Simulation summary

Task: estimate the r²SCAN on r²SCAN+rVV10 geometries result for a surface Ir atom (bonded to 9 Ir, and to C of the adsorbate; 1.1 Å below the adsorbate-free surface's top heavy atom) beside the adsorbed product of the step RuCp2 → C10H9Ru* + H* (RuCp2 dissociates at a C-H bond of a ring) on 0.25 ML O(fcc)/Ir(111)-(2×2) (adsorbate coverage of 0.98 per nm²) (remark: the product may have lower forms).
Answer: net Bader charge of the iridium atom in the ground state 0.10 e and Bader charge on core-ionised Ir, counting the hole's positive charge -0.08 e